orthorhombic strontium tin oxide (#62) by DSH => calculated widest DOS gap near the Fermi level E<sub>F</sub> 4.873 eV, calculated electronic gap between occupied and empty levels 4.873 eV; vs experiment: band gap 4.27 eV (orthorhombic perovskite, indirect)
Sr4N2BrI (R-3m), neutral Sr vacancy (site 1 of 2), 32-atom cell by PBEsol => calculated widest DOS gap near the Fermi level E<sub>F</sub> 1.715 eV, calculated electronic gap between occupied and empty levels 0.000 eV